Calculated properties

| formula | space group | system | theory | mean atomic volume [Å³ per atom] |
|---|---|---|---|---|
| Ta4NbCN4 | P3m1, no. 156 | - | r²SCAN | 10.9 |
| BaAs2InS4 | I222, no. 23 | - | r²SCAN | 24.6 |
| Cd8S6SeTe | R3m, no. 160 | - | r²SCAN | 26.9 |
| GaAl2BP4 | Pmm2, no. 25 | - | r²SCAN | 18.0 |
| Co4Ga3Ge | P4/mmm, no. 123 | - | r²SCAN | 11.7 |
| Hf2RuN3 | I4/mmm, no. 139 | - | DFT-LDA | 10.7 |
| Ta2TiWSi4 | Pmm2, no. 25 | - | r²SCAN | 15.3 |
| Sn2PtS3Se3 | P3m1 | - | HSE06+D3(BJ) | 21.5 |
| Zn4Ag4Ge | I4/mmm, no. 139 | - | GGA-PBEsol | 15.6 |
| Ta4V2C3 | P3m1, no. 156 | - | GGA-PBEsol | 12.7 |
| Y3Au2In | P4/mmm, no. 123 | -2% equibiaxial strain in (100) | r²SCAN | 23.9 |
| Zr3Sc3Ru2Pd4 | I4/mmm, no. 139 | -0.8% equibiaxial strain in (110) | HSE | 17.6 |